Simulation summary

amorphous SiO2 with 4.1 OH per nm², reaction O-H* + Zr(NMe2)4 → O-Zr(NMe2)3* + HNMe2 (Zr(NMe2)4 = tetrakis(dimethylamido)zirconium) at a full inhibitor layer of acetic acid (bound by AcOH + OH* → C2H3O2* + H2O; 3.4 per nm²), 1.45 nm² cell, gas at 10 Pa
functional: transition-state theory on rev-vdW-DF2//r2SCAN+rVV10
remark: not checked against measurements; from a constrained structure, not a true saddle; one patch of a glass that a learned potential made; the slab has a lower form; with estimated vibrations
log10 of the net turnover frequency in s⁻¹ at 150 °C, neglecting competing reactions: -8.9
log10 of the net turnover frequency in s⁻¹ at 250 °C, neglecting competing reactions: -8.3
log10 of the net turnover frequency in s⁻¹ at 350 °C, neglecting competing reactions: -7.7

bare wurtzite ZnO(10-10), C atom (in C3H9Si; bonded to 3 H and Si; one of 3 alike) of the adsorbed product of the step SiMe3(NMe2) → SiMe3* + NMe2*, coverage 0.75 per nm²
functional: HSE06 ΔSCF on r2SCAN+rVV10 geometries
remark: its lab check passed, but had no case like this; the product may have lower forms
carbon 1s ionisation energy referred to the adsorbate-free surface's vacuum level after calibration against a single measured line: 289.53 eV

gas-phase ion-pair formation e⁻ + HNsBu2 → CH3CH2CH(CH3)NH⁺ (rearranged) + CH3CHCH2CH3⁻ + e⁻, parent molecule: di-sec-butylamine
functional: r2SCAN-D4//ωB97X-D3(BJ)
remark: not checked against measurements
thermochemical threshold at 0 K: 8.12 eV

amorphous indium gallium zinc oxide with an atomic ratio of In:Ga:Zn = 1:1:2, O atom (bonded to 1 Ga and 3 Zn; 3.46 Å from the defect) at interstitial H (charge -1; as a hydroxyl; nearest metals In at 2.5 Å, In at 2.6 Å, Zn at 2.6 Å, Zn at 2.8 Å and In at 2.9 Å)
functional: r²SCAN
remark: such values missed their lab check; a learned potential made the glass; metals trap two of the electrons, and in HSE06 such forms are almost never as stable as charge +1
¹⁷O quadrupole coupling constant (C_Q): -2.34 MHz
electric field gradient asymmetry parameter: 0.55

monoclinic Ga2O3, interstitial N (N_i), spin-polarized, total moment 1 μB at charge state +4 and 0 μB at charge state +3
functional: HSE06
remark: the same atoms are lower as another defect; the host also self-traps holes; from an extrapolated curve; such barriers missed their lab check, and real ones can be far lower
non-radiative hole-capture barrier by Marcus theory, starting from charge state +3: 0.27 eV

HfF4(100), reaction Hf(CH3COO)* + F* + CH3COOH(g) → Hf(CH3COO)2* + HF(g) at a top Hf atom (originally bonded to 6 F), 1.52 nm² cell
functional: RPBE//r2SCAN+rVV10
remark: not checked against measurements
reaction energy of ligand uptake: 0.44 eV

cubic GaSb, H incorporated on the Sb sublattice (HSb), 1×10²⁰ cm⁻³ defects in the -2 charge state, H displaced on relaxation into an interstitial–vacancy-like pair, without phonon–carrier scattering
functional: HSE06 (partly with r2SCAN force constants) + T-matrix and Boltzmann transport
remark: the same calculation in r2SCAN missed its lab check on dopants that give free carriers; from a small supercell, whose images affect the defect strongly; rough, as an atom is too loosely held to be harmonic
average inverse relaxation time for phonon-defect scattering at 0.5 THz (mass term only): 0.046 ns⁻¹
average inverse relaxation time for phonon-defect scattering at 1 THz (mass term only): 0.74 ns⁻¹
average inverse relaxation time for phonon-defect scattering at 1.5 THz (mass term only): 5.8 ns⁻¹
average inverse relaxation time for phonon-defect scattering at 2 THz (mass term only): 25 ns⁻¹
average inverse relaxation time for phonon-defect scattering at 3 THz (mass term only): 70 ns⁻¹

gas-phase reaction Mo(CO)5(PMe3) → Mo(CO)5 + PMe3
functional: ωB97M(2)//PBE0-D3(BJ)
remark: this method missed its lab check
bond dissociation energy at 298 K (as an enthalpy): 203.0 kJ/mol

CF4 on pristine rutile-type TiO2(110), intact molecule, surface coverage 0.87 nm^-2
functional: RPBE-D3//r2SCAN+rVV10
remark: not checked against measurements; depends on the slab's thickness
E_ads (negative for stable adsorption): -0.15 eV

amorphous In-Ga oxide (In:Ga = 1:2), O atom (bonded to 2 In and 1 Ga; 3.95 Å from the defect) at interstitial H (charge +1; as a hydroxyl; nearest metals Ga at 2.3 Å, In at 2.5 Å, In at 2.5 Å, Ga at 2.7 Å and Ga at 2.9 Å)
functional: r²SCAN
remark: such values missed their lab check; a learned potential made the glass
¹⁷O quadrupole coupling constant (C_Q): 3.23 MHz
electric field gradient asymmetry parameter: 0.70

reaction CFCl3(g) → CCl3(g) + F(g)
functional: ωB97M-V//ωB97X-D3(BJ)
remark: not checked against measurements
bond strength (BDE, 0 K): 4.54 eV

amorphous indium gallium zinc oxide with an atomic ratio of In:Ga:Zn = 3:1:1, O atom (bonded to 3 In; 2.64 Å from the defect) at an O vacancy holding two H (charge 0; as two H on metals; the missing O was bonded to 3 In; nearest metals In at 2.0 Å, In at 2.2 Å, In at 2.5 Å, Zn at 2.6 Å and In at 3.6 Å)
functional: HSE06 on r2SCAN geometries
remark: such values missed their lab check; a learned potential made the glass
¹⁷O quadrupole coupling constant (C_Q): 5.43 MHz